Calculated properties

osmium (space group No. 194), substitutional Cr solute on the Os site at the (0001) deformation fault (I2) by r²SCAN (remark: this method missed its lab check; the guest's magnetic state differs between sites) -> change in fault energy per 1% of sites, estimated for a dilute random solid solution -8.3 mJ/m²
Ti (space group P63/mmc), Be on Ti's site at the I2 stacking fault on (0001) by r²SCAN (remark: this method missed its lab check; this method probably overstates the magnetism) -> change in fault energy per 1% of sites, estimated for a dilute random solid solution -9.8 mJ/m²